Simulation summary

With ωB97M-V//r2SCAN+rVV10 with a CCSD(T) cluster correction, we obtain for the etch step (*NH)2(*O)SiF + HF(g) + HF(g) → (*NH)(*O)SiF2···*NH2 + HF(g) (HF adding across the Si-N back bond, with a second HF as the proton's relay; NH in place of two of the site's O neighbours) on α-cristobalite SiO2(101) with a single-silanol density of 4.9 × 10^14 cm⁻² (periodic surface cell, 1.63 nm² in area) (remark: not checked against measurements) an E_coads of both molecules before reaction (negative if bound) of -0.80 eV, a reaction energy ΔE = E(separated products) − E(separated reactants) of -0.23 eV and a reaction energy from the separated reactants to the adsorbed products, before desorption of -0.82 eV. Calculations on a pair made of a missing aluminum atom and a missing oxygen atom in θ-Al2O3 (C2/m, #12) (charge -2, spin 1/2, on the Al site with 4 O at a mean 1.77 Å and the O site with 3 Al at a mean 1.83 Å, about Cs symmetry, nucleus: Al with 6 O at 1.81 to 2.08 Å, part of the defect, 7.49 Å from the atom with the most spin) with r2SCAN on HSE06 geometries yield a ²⁷Al quadrupolar coupling constant of -11.6 MHz and a site spin magnetisation (Voronoi-cell integration) of 0.000 electrons. With LC-ωPBE-D3(BJ)/SMD//B3LYP-D4, we obtain for the aqueous HO2⁻ etch step that breaks the Hf-O bond of the HfO2 model cluster Hf(OH)3-OHf(OH)3 but not the etchant's O-O bond (3 additional explicit water molecules, 1 M etchant, pathway in which the metal first binds the incoming group) (remark: this method missed its lab check; includes the metal's uptake of water; the metal may hold too few waters; forms with a further bridge, which can be much lower, were left out) a Gibbs free energy of association of the separated reactants into the reactant complex at 25 °C of -107.5 kJ/mol, a Gibbs free energy of the first intermediate (bond intact, new non-water ligand on the metal) relative to the separated reactants at 25 °C of -143.7 kJ/mol, a ΔG of the second intermediate vs. separated reactants (bond intact, new ligand other than H2O on the metal, 25 °C) of -144.3 kJ/mol, a G(TS3, Hf-O breaking) − ΣG(isolated reactants) at 25 °C of -82.8 kJ/mol and a relative Gibbs energy of the post-reaction complex (25 °C, separated reactants as zero) of -95.2 kJ/mol. Calculations on the reaction O(surface) + 2 HF(g) → 2 F(surface) + H2O(g) on surface obtained from the bare (111) face of bixbyite-structured In2O3 by exchanging 3.4 O per nm² for 2 F apiece (periodic surface cell, 1.78 nm² in area) with HSE06//r2SCAN+rVV10 (remark: not checked against measurements; a rebuilt layer, which a real surface needn't reach) yield a mean reaction energy between zero coverage and this coverage of -1.59 eV and a mean ΔE_rxn from 1.7 nm⁻² up to this coverage of -1.21 eV. With r2SCAN on HSE06 geometries, we obtain for N on C's site next to interstitial N in 4H-SiC (P63mc) (4H polytype, charge +1, spin 1/2, on the quasi-cubic site of C, about Cs symmetry, nucleus: N with 4 Si at 1.85 to 1.92 Å, part of the defect, 3.78 Å from the atom with the most spin) (remark: in a test radical the isotropic part was over 25% off the all-electron value) a ¹⁴N Fermi contact hyperfine constant of 7.81 MHz and an axial part b of the ¹⁴N hyperfine interaction (A∥ = a_iso + 2b) of 0.64 MHz. Calculations on an O vacancy in amorphous Ga-Zn oxide (Ga:Zn = 2:1) (Fermi level at the conduction band minimum, against ½O2) with DFT-r2SCAN (remark: a learned potential made the glass; not checked against measurements) yield a root-mean-square deviation of the formation energy from its site average, charge +2 of 0.68 eV and a root-mean-square deviation of the formation energy from its site average, charge 0 of 0.32 eV. With ωB97M(2)//PBE0-D3(BJ), we obtain for the gas-phase reaction Ni(OAc)2 → Ni(OAc) + OAc (remark: not checked against measurements; a ground state's spin is unsure) a BDE_298 of 388.1 kJ/mol. Calculations on one magnesium atom on an unsupported 1H-NbS2 monolayer with a pair of sulfur vacancies stacked directly above one another in the two faces (adsorption configuration, supercell of 46 atoms excluding the adatom) with rev-vdW-DF2 yield a work function on the side with the atom of 5.51 eV. With DD-PBE0 on HSE06 geometries, we obtain for substitutional vanadium in diamond cubic Si (Fd-3m, #227) (charge -1, spin 1, about Td symmetry, nucleus: Si with 4 Si at 2.34 to 2.36 Å, 3.88 Å from the atom with the most spin, mean of 12 alike) (remark: the isotropic part lacks core polarization) an A_iso(²⁹Si) of -12.9 MHz and a b(²⁹Si) (A∥ = a + 2b) of -0.38 MHz. With RPBE + defect scattering theory, we obtain for nickel substituting for ruthenium in Ru2Al3 (I4/mmm, #139) (remark: not checked against measurements) an orientationally averaged specific residual resistivity (dilute limit) of 8.80 μΩ cm per at.%. Calculations on an Al atom (bonded to 3 O at 1.72 to 1.77 Å and 1 N at 1.88 Å; bonded to the added N; 2.6 Å into the amorphous Al2O3 from the electrode's outer plane) at interstitial N (1.0 Å outside the electrode's outer plane) in a stack of a-Al2O3 between two TiN(001) contacts (5.2 extra O/nm²) with DFT-r2SCAN (remark: one small model of the interface; the stack has a lower, rebuilt form; includes a wider rearrangement of the stack; atoms move off their sites) yield a net atomic charge of Al from Bader analysis of the ground state of 2.57 e and an electron gain Δn at the core-hole site (bands within ~1 eV of E_F) of 0.00. Calculations on the CH3CH2CH2CH adsorbate on Ru(0001) with rev-vdW-DF2 yield an adsorbate net charge from Bader charge analysis of -0.39 e, a work function change upon adsorption at one adsorbate per 1.02 nm² of -0.55 eV and a largest harmonic frequency of the adsorbed species of 3006 1/cm. With RPBE ΔSCF on r2SCAN+rVV10 geometries, we obtain for an O atom (bonded to C, and to Mo of the surface) of intact adsorbed tricarbonyl(1,3-cyclohexadiene)ruthenium on bare Mo(110) surface (adsorption density 0.89 nm⁻²) (remark: its lab check passed, but had no case like this) a BE(O 1s) relative to the Fermi edge with single-line experimental calibration of 530.73 eV. With r2SCAN+rVV10, we obtain for NiCp2 adsorbed on bare Rh(111) (coverage 1.01 per nm², intact) (remark: partly dissociated, with a bond stretched by over 18%; the clean slab may have lower forms) a Q_Bader(adsorbate), net of -0.19 e, a work function shift upon adsorption of -1.50 eV and a size of the Hirshfeld-partitioned spin moment on the adsorbed species of 0.55 μB. With transition-state theory on rev-vdW-DF2//r2SCAN+rVV10, we obtain for the reaction Hf(OtBu)4 → C16H35HfO4* + H* (by C-H scission; Hf(OtBu)4 = tetrakis(tert-butoxo)hafnium) at a full inhibitor layer of acetylacetone (enol) (bound by Hacac → C5H7O2* + ½ H2; 2.7 per nm²), less one molecule per cell, on bare Cu(111) (1.48 nm² cell, gas at 10 Pa) (remark: not checked against measurements; the inhibitors move aside, over an unknown barrier; with estimated vibrations) a log10 of the rate constant from the adsorbed state in s⁻¹ at 250 °C of -1.6. Calculations on polar orthorhombic (Pca21) Hf0.5Zr0.5O2 ((111) film at -1% biaxial strain, one quasi-random Hf16Zr16O64 cell, single domain, axis 1 the long one and 3 along the polarization as counted from fluorite) with r2SCAN+rVV10 yield an e33^clamped-ion of 0.65 C/m2, an internal-strain part of the piezoelectric stress constant e33 of -2.32 C/m2 and a C33 (clamped-ion) of 449 GPa. Calculations on the gas-phase dissociation TiOF⁻ → TiO + F⁻ with ωB97M-V//ωB97X-D3(BJ) (remark: not checked against measurements; a ground state's spin is unsure) yield a dissociation energy at 0 K of 3.91 eV. With DD-r2SCAN, we obtain for osmium substituting for hafnium in monoclinic HfO2 (P2_1/c, #14) (net magnetization 3 μB (q = +1), 2 μB (q = 0)) (remark: the host also self-traps holes; such barriers missed their lab check, and real ones can be far lower) a ΔE_b for hole capture, q = 0 (classical, from potential energy curves along the configuration coordinate) of 1.61 eV and a Marcus barrier for valence-band hole capture by the 0 charge state of 1.40 eV. Calculations on gaseous OsOCl4⁺ (doublet, cation of: tetrachlorooxoosmium) with ωB97X-D3(BJ) yield an Os Hirshfeld charge of 0.71 e, an O Hirshfeld charge of -0.02 e, a Hirshfeld partial charge on each chlorine atom of 0.08 e, a Hirshfeld ρ_s(Os) of 0.63, a Hirshfeld ρ_s(O) of -0.04 and a Hirshfeld ρ_s per Cl atom of 0.10. With HSE06 on r2SCAN geometries, we obtain for an O atom (bonded to 1 In and 2 Ga; 2.92 Å from the defect) at an O vacancy holding two H (charge 0; as two H on metals; the missing O was bonded to 2 In and 2 Zn; nearest metals Zn at 1.8 Å, Zn at 2.0 Å, In at 2.2 Å, Ga at 3.4 Å and Ga at 3.5 Å) in amorphous InGaZnO4 cooled from the melt at 270 K/ps (remark: such values missed their lab check; a learned potential made the glass; includes a lasting rearrangement of the glass) a ¹⁷O C_Q of 4.86 MHz. Calculations on yttrium and gallium co-doped monoclinic ZrO2 (P21/c) on 3.12% and 3.12% of cation sites respectively, with 1.56% of O sites vacant for charge compensation (σ = 0, single SQS configuration, Zr30YGaO63) with r2SCAN+rVV10 yield a mean static relative permittivity at constant strain of 19.7, a lowest principal clamped static permittivity ε^S of 16.8, an intermediate principal clamped static permittivity ε^S of 20.5 and a largest principal static relative permittivity ε^S of 21.7. Calculations on the Mo(CO)(NH3)⁺ + CO + 2e⁻ channel in electron ionization of gas-phase Mo(CO)2(NH3) with r2SCAN-D4//ωB97X-D3(BJ) (remark: not checked against measurements; a ground state's spin is unsure) yield a thermodynamic threshold energy at 0 K of 7.69 eV. With r2SCAN+rVV10, we obtain for polar orthorhombic Hf0.5Zr0.5O2 whose cation sites are 12.5% Al and 6.25% Ce, with 3.12% of the O sites vacant to compensate (σ = 0, single SQS configuration, Hf13Zr13Al4Ce2O62) (remark: not checked against measurements) an a of 5.249 Å, a lattice parameter b of 4.996 Å and a unit-cell edge c of 5.073 Å. With PW6B95-D3(BJ)//ωB97X-D3(BJ), we obtain for the gas-phase oxidative addition MoBr4 + SiH4 → MoH(SiH3)Br4 (remark: the same calculation in ωB97M-V missed its lab check on transition metals' reaction enthalpies; a species has a lower, rearranged form) a heat of reaction ΔH at 298 K of 110.8 kJ/mol. Calculations on the gas-phase dissociative electron attachment e⁻ + OsMe3 → OsMe2⁻ + CH3 with CCSD(T)//ωB97X-D3(BJ) (remark: not checked against measurements) yield a thermodynamic threshold energy at 0 K of 1.38 eV. Calculations on gaseous Hf(SH)3⁺ (singlet, cation of: tris(sulfanyl)hafnium) with ωB97X-D3(BJ) yield a Hf–S interatomic distance (central atom to ligand) of 2.352 Å and an angle S-Hf-S of 113 deg. Calculations on a Ga atom (bonded to 4 O at 1.83 to 1.94 Å) in amorphous 4:2:3 indium-gallium-zinc oxide (defect-free quenched configuration #5) with r2SCAN with semicore states (remark: such values missed their lab check; a learned potential made the glass) yield a ⁷¹Ga QCC (C_Q) of 17.2 MHz. With DFT-r2SCAN, we obtain for interstitial Ni in TiN (Fm-3m) a QTAIM atomic charge q(Ni) of 0.33 e, a magnetic moment on the Ni atom of 0.0 μB, a relaxation volume of 15.6 Å^3, a closest Ni-N contact of 1.92 Å and a closest Ni-Ti contact of 2.16 Å. With rev-vdW-DF2//PBE0-D3(BJ), we obtain for the gas-phase reaction Si(CH3)3(N(C(CH3)(NCH(CH3)2))(CH(CH3)2)) → CH3CH(CH3)NC(CH3)NC(CH3)CH3 + SiH(CH3)3 (remark: the same calculation in ωB97M-V missed its lab check on main-group barriers) a transition-state enthalpy relative to reactants at 298 K, one step of 197.1 kJ/mol. Calculations on Ir(acac)(CO)2/NH3 thermal ALD of Ir on Ir(111) with an additional H2 pulse after the NH3 step of each cycle (doses: 10 Pa for 2 s then 100 Pa for 10 s then 100 Pa for 10 s, with 5 s purges, acac: acetylacetonate) with a mean-field microkinetic model on r2SCAN+rVV10//rev-vdW-DF2 (worse than guessing on published processes) (remark: this model missed its lab check; the model has no sink for the precursor's carbon, so any that stays limits growth) yield a lowest deposition temperature within the ALD window, scanned from 50 to 400 °C of 175 °C. Calculations on a bilayer of α-In2Se3-type In2S3 (fourfold side down) in AbBcA AcCbA stacking (stacking listed bottom to top, anions in uppercase) with rev-vdW-DF2 (remark: not checked against measurements; rough, as the gap is nearly or fully closed; a layer's own planes slip at some shifts, so it may keep its form only by symmetry) yield a dipole potential step (upper vacuum relative to lower vacuum) of -2524.0 mV. With rev-vdW-DF2, we obtain for the elementary step SiCl2N(C(CH3)(NCH3))(CH3)* → SiCl2* + Me-amd* on the silicon-terminated (111) surface of NiSi2 (Me-amd: N,N'-dimethylacetamidinate) a TS N···Si distance (bond cleavage) of 3.00 Å, an imaginary frequency of the transition state (magnitude, rigid slab) of 63 1/cm, a q_Bader(ads) at the TS of -0.73 e and a ZPE correction to the forward barrier of -0.04 eV.